DFT results

TASK on r2SCAN+rVV10 geometries predicts that a shorted capacitor of tetragonal (P4mm) KNbO3 (001) between Ru-ended RuAl(001) electrodes (16 cation planes thick, ending in NbO2 below and KO above, CsCl-type RuAl strained to fit the film, abrupt single-domain model, at the bottom electrode) (remark: the same calculation in r2SCAN+rVV10 missed its lab check; the electrode is strained by up to 5.8%; sensitive to the k-mesh; carriers spilled into the film in r2SCAN+rVV10, so barriers and fields reflect a pinned band edge, not the interface; includes any change in the interface's bonding) has a change in the electron barrier on polarization switching (pointing away from the electrode minus toward it) of 1.05 eV.

PBEsol with a finer k-mesh on r2SCAN+rVV10 geometries gives an orthorhombic (Pca2_1) Hf0.5Zr0.5O2(001) ferroelectric capacitor with Mo(110) electrodes at zero bias (8 cation planes thick, ordered alloy, bcc Mo strained to fit the film, abrupt single-domain model, polarization counted from cubic fluorite, with 1/2 O removed and 1/2 F added for each outermost cation at its top interface, at the bottom electrode) (remark: the same calculation in r2SCAN+rVV10 missed its lab check; includes any change in the interface's bonding) a change in the electron barrier on polarization switching (pointing away from the electrode minus toward it) of 0.04 eV.

TASK on r2SCAN+rVV10 geometries gives an orthorhombic (Pca2_1) HfO2(001) ferroelectric capacitor with W(110) electrodes at zero bias (8 cation planes thick, bcc W strained to fit the film, abrupt single-domain model, polarization counted from cubic fluorite, with 1/2 H added for each outermost cation at its top interface, at the top electrode) (remark: the same calculation in r2SCAN+rVV10 missed its lab check; includes any change in the interface's bonding) a change in the electron barrier on polarization switching (pointing away from the electrode minus toward it) of -0.17 eV.

PBEsol with a finer k-mesh on r2SCAN+rVV10 geometries gives the WSi2(110)/wz-Al0.86Sc0.14N(0001)/WSi2(110) stack in short circuit (8 cation planes thick, ordered alloy with zigzag chains of the rarer cation, tetragonal WSi2 strained to fit the film, abrupt single-domain model) (remark: the same calculation in r2SCAN+rVV10 missed its lab check; the electrode is strained by up to 7.7%; an electrode reconstructed; includes any change in the interface's bonding) a change in the electron barrier on polarization switching (pointing away from the electrode minus toward it) of -0.39 eV.

RPBE on r2SCAN+rVV10 geometries gives polar o-phase (Pca21) Hf0.5Zr0.5O2(001) with HfN(110) top and bottom contacts shorted together (thickness: 8 cation planes, alloy: ordered, electrodes: HfN (B1) strained to the film, model: abrupt single-domain, P reference: cubic fluorite) (remark: the same calculation in r2SCAN+rVV10 missed its lab check; the electrode is strained by up to 5.1%; a band edge may be pinned at the Fermi level; electrons in the film probably pin an interface's barrier; includes any change in the interface's bonding) a change in the electron barrier on polarization switching (pointing away from the electrode minus toward it) of 0.51 eV.

TASK on r2SCAN+rVV10 geometries predicts that a short-circuited Au(001)/PbTiO3(001)/Au(001) capacitor with a tetragonal P4mm film (17 cation planes, PbO termination, fcc Au electrodes adopting the film's in-plane lattice, abrupt single-domain model) (remark: the same calculation in r2SCAN+rVV10 missed its lab check; the electrode is strained by up to 5.7%; includes any change in the interface's bonding) has a change in the electron barrier on polarization switching (pointing away from the electrode minus toward it) of 1.39 eV.

r2SCAN+rVV10 predicts that the Pt(111)/w-Al0.67Sc0.33N(0001)/Pt(111) capacitor in short circuit (8 cation planes thick, ordered alloy with zigzag chains of the rarer cation, fcc Pt strained to fit the film, abrupt single-domain model, with Al in place of the metal of the electrode's first plane at its top interface, at the top electrode) (remark: this method missed its lab check; an electrode reconstructed; includes any change in the interface's bonding) has a change in the electron barrier on polarization switching (pointing away from the electrode minus toward it) of 0.78 eV and an effective screening length of 0.033 Å.

TASK on r2SCAN+rVV10 geometries predicts that a shorted capacitor of polar (Pca21) Hf0.5Zr0.5O2 (001) between W(110) electrodes (8 cation planes thick, ordered alloy, bcc W strained to fit the film, abrupt single-domain model, polarization counted from cubic fluorite, with 1/2 O added and 1/2 H added for each outermost cation at its top interface, at the bottom electrode) (remark: the same calculation in r2SCAN+rVV10 missed its lab check; includes any change in the interface's bonding) has a change in the electron barrier on polarization switching (pointing away from the electrode minus toward it) of -0.54 eV.

LDA on r2SCAN+rVV10 geometries predicts that a short-circuited WN(0001)/Hf0.5Zr0.5O2(001)/WN(0001) capacitor with a polar Pca2_1 film and W-terminated electrodes (monodomain ordered-alloy ferroelectric 8 cation layers thick, NiAs-type WN constrained to its in-plane lattice, abrupt interfaces, polarization with respect to Fm-3m fluorite) (remark: the same calculation in r2SCAN+rVV10 missed its lab check; the electrode is strained by up to 7.2%; sensitive to spin; includes any change in the interface's bonding) has a change in the electron barrier on polarization switching (pointing away from the electrode minus toward it) of -0.15 eV.

r2SCAN+rVV10 gives the Mo(110)/w-Zn0.67Mg0.33O(0001)/Mo(110) capacitor in short circuit (8 cation planes, ordered, zigzag minority-cation chains, bcc Mo matched to film, single domain) (remark: this method missed its lab check; the electrode is strained by up to 5.3%; an interface reacted; carriers spilled into the film in r2SCAN+rVV10, so barriers and fields reflect a pinned band edge, not the interface; includes any change in the interface's bonding) a change in the electron barrier on polarization switching (pointing away from the electrode minus toward it) of -0.63 eV and an effective screening length of -0.033 Å.

LDA on r2SCAN+rVV10 geometries predicts that an orthorhombic (Pca2_1) Hf0.5Zr0.5O2(001) ferroelectric capacitor with Au(111) electrodes at zero bias (8 cation layers thick, ordered alloy, fcc Au strained to match the film, abrupt interfaces, single domain, polarization relative to cubic fluorite) (remark: the same calculation in r2SCAN+rVV10 missed its lab check; an electrode reconstructed; includes any change in the interface's bonding) has a change in the electron barrier on polarization switching (pointing away from the electrode minus toward it) of -0.08 eV.

LDA on r2SCAN+rVV10 geometries gives a short-circuited HfN(111)/HfO2(001)/HfN(111) capacitor with a polar Pca2_1 film and Hf-terminated electrodes (t_FE = 8 cation layers, B1-HfN strained to the FE lattice, abrupt monodomain model, P vs. cubic fluorite) (remark: the same calculation in r2SCAN+rVV10 missed its lab check; the electrode is strained by up to 5.8%; includes any change in the interface's bonding) a change in the electron barrier on polarization switching (pointing away from the electrode minus toward it) of -0.71 eV.

RPBE on r2SCAN+rVV10 geometries gives an orthorhombic (Pca2_1) Hf0.5Zr0.5O2(111) ferroelectric capacitor with Ru(0001) electrodes at zero bias (6 cation planes thick, ordered alloy, hcp Ru strained to fit the film, abrupt single-domain model, polarization counted from cubic fluorite, with Nb in place of the metal of the electrode's first plane at its top interface, at the top electrode) (remark: the same calculation in r2SCAN+rVV10 missed its lab check; includes any change in the interface's bonding) a change in the electron barrier on polarization switching (pointing away from the electrode minus toward it) of -0.24 eV.

r2SCAN+rVV10 gives a shorted capacitor of polar (Pca21) ZrO2 (001) between W(110) electrodes (8 cation planes thick, bcc W strained to fit the film, abrupt single-domain model, polarization counted from cubic fluorite, with 1/2 F added for each outermost cation at its top interface, at the bottom electrode) (remark: this method missed its lab check; includes any change in the interface's bonding) a change in the electron barrier on polarization switching (pointing away from the electrode minus toward it) of -0.31 eV and an effective screening length of -0.023 Å.

PBEsol with a finer k-mesh on r2SCAN+rVV10 geometries gives a polar o-phase (Pca21) Hf0.5Zr0.5O2 (001) layer between two grounded Si-terminated CoSi2 (001) contacts (8 cation planes thick, ordered alloy, fluorite-type CoSi2 strained to fit the film, abrupt single-domain model, polarization counted from cubic fluorite, with 1/2 O removed for each outermost cation at its top interface, at the bottom electrode) (remark: the same calculation in r2SCAN+rVV10 missed its lab check; the electrode is strained by up to 5.1%; includes any change in the interface's bonding) a change in the electron barrier on polarization switching (pointing away from the electrode minus toward it) of -0.13 eV.

LDA on r2SCAN+rVV10 geometries predicts that an orthorhombic (Pca2_1) ZrO2(111) ferroelectric capacitor with Ru(0001) electrodes at zero bias (6 cation planes thick, hcp Ru strained to fit the film, abrupt single-domain model, polarization counted from cubic fluorite, with 1/2 N added for each outermost cation at its top interface, at the bottom electrode) (remark: the same calculation in r2SCAN+rVV10 missed its lab check; includes any change in the interface's bonding) has a change in the electron barrier on polarization switching (pointing away from the electrode minus toward it) of -0.17 eV.